Compound, Case, Functional, Result
the product complex of the gas-phase ligand exchange Nb(N(CH3)2)5 + Si2H6 → NbH(N(CH3)2)4 + CH3N(CH3)SiH2SiH3, singlet, ωB97X-D3(BJ), "ΔS(298 K, 1 bar) relative to separated reactants -200.3 J/(mol K); q_Hirshfeld (first reactant fragment) 0.10 e"
reactant complex of the gas-phase protolysis ScCp2Cl + N2H4 → Sc(NH2NH)CpCl + CpH, in the singlet electronic state, ωB97X-D3(BJ), "ΔS(298 K, 1 bar) relative to separated reactants -180.2 J/(mol K); q_Hirshfeld (first reactant fragment) -0.21 e"
initial complex formed between SiHCl3 and GeH2 in the gas phase en route to the insertion product GeH3SiCl3, in the singlet electronic state, ωB97X-D3(BJ), "ΔS(298 K, 1 bar) relative to separated reactants -130.8 J/(mol K); d(Cl–Ge) of the additional bond between the reactants 2.69 angstrom; Mayer bond order of the additional Cl–Ge bond between the two reactants 0.26; q_Hirshfeld (first reactant fragment) 0.13 e"
product adduct in the gas-phase ligand-exchange reaction of ZrHCl3 with SiH4 to give ZrH2Cl2 and SiH3Cl, in the singlet electronic state, ωB97X-D3(BJ), "ΔS(298 K, 1 bar) relative to separated reactants -127.2 J/(mol K); q_Hirshfeld (first reactant fragment) -0.03 e"
intermediate of the gas-phase ligand exchange AlH(CH3CH(CH3)O)(CH3) + BH3 → AlH2(CH3CH(CH3)O) + BH2CH3, "singlet state, after bond formation but before bond cleavage", ωB97X-D3(BJ), "ΔS(298 K, 1 bar) relative to separated reactants -166.2 J/(mol K); d(Al–B) of the additional bond between the reactants 2.16 angstrom; Mayer bond order of the additional Al–B bond between the two reactants 0.39; q_Hirshfeld (first reactant fragment) 0.21 e"
the reactant complex of the gas-phase protolysis ScCp2Cl + HCOOH → Sc(HCOO)Cp2 + HCl, singlet, ωB97X-D3(BJ), "ΔS(298 K, 1 bar) relative to separated reactants -180.3 J/(mol K); q_Hirshfeld (first reactant fragment) -0.11 e"
the reactant complex of the gas-phase ligand exchange IrCl(CO)3 + Al(C2H5)3 → Ir(C2H5)(CO)3 + Al(C2H5)2Cl, singlet, ωB97X-D3(BJ), "ΔS(298 K, 1 bar) relative to separated reactants -185.6 J/(mol K); q_Hirshfeld (first reactant fragment) 0.34 e"
"reactant-side complex (gas-phase protolysis, TiF4 + CH3SH → Ti(CH3S)F3 + HF)", in the singlet electronic state, ωB97X-D3(BJ), "ΔS(298 K, 1 bar) relative to separated reactants -135.7 J/(mol K); q_Hirshfeld (first reactant fragment) -0.25 e"
the reactant complex of the gas-phase protolysis Ta(N(CH3)2)5 + HCOOH → Ta(N(CH3)2)4(HCOO) + HN(CH3)2, singlet, ωB97X-D3(BJ), "ΔS(298 K, 1 bar) relative to separated reactants -172.2 J/(mol K); q_Hirshfeld (first reactant fragment) 0.11 e"
"reactant-side complex (gas-phase protolysis, Ti(OH)2Cl2 + H2O → Ti(OH)3Cl + HCl)", in the singlet electronic state, ωB97X-D3(BJ), "ΔS(298 K, 1 bar) relative to separated reactants -142.8 J/(mol K); q_Hirshfeld (first reactant fragment) -0.16 e"
product complex of the gas-phase protolysis Ti(N(CH3)2)2Cl2 + CH3OH → Ti(N(CH3)2)(CH3O)Cl2 + HN(CH3)2, in the singlet electronic state, ωB97X-D3(BJ), "ΔS(298 K, 1 bar) relative to separated reactants -181.5 J/(mol K); q_Hirshfeld (first reactant fragment) -0.01 e"
"reactant-side complex (gas-phase protolysis, MoCl3F2 + HF → MoCl2F3 + HCl)", multiplicity = 2, ωB97X-D3(BJ), "ΔS(298 K, 1 bar) relative to separated reactants -126.4 J/(mol K); q_Hirshfeld (first reactant fragment) -0.11 e; spin density summed over the first reactant's atoms 0.99"
"reactant-side complex (gas-phase protolysis, Al(CH3)2Cl + PH3 → Al(CH3)(PH2)Cl + CH4)", in the singlet electronic state, ωB97X-D3(BJ), "ΔS(298 K, 1 bar) relative to separated reactants -142.0 J/(mol K); q_Hirshfeld (first reactant fragment) -0.29 e"
product complex for the gas-phase protonolysis reaction InFI2 + HI → InI3 + HF, in the singlet electronic state, ωB97X-D3(BJ), "ΔS(298 K, 1 bar) relative to separated reactants -130.5 J/(mol K); q_Hirshfeld (first reactant fragment) -0.04 e"
product adduct in the gas-phase ligand-exchange reaction of BHCl2 with AlH3 to give BH2Cl and AlH2Cl, in the singlet electronic state, ωB97X-D3(BJ), "ΔS(298 K, 1 bar) relative to separated reactants -135.1 J/(mol K); d(Cl–Al) of the additional bond between the reactants 2.20 angstrom; Mayer bond order of the additional Cl–Al bond between the two reactants 0.78; d(B–Al) of the additional bond between the reactants 2.41 angstrom; Mayer bond order of the additional B–Al bond between the two reactants 0.21; d(B–H) of the additional bond between the reactants 1.28 angstrom"
product adduct in the gas-phase ligand-exchange reaction of ZrF4 with SiH2I2 to give ZrF3I and SiH2FI, in the singlet electronic state, ωB97X-D3(BJ), "ΔS(298 K, 1 bar) relative to separated reactants -142.8 J/(mol K); q_Hirshfeld (first reactant fragment) -0.11 e"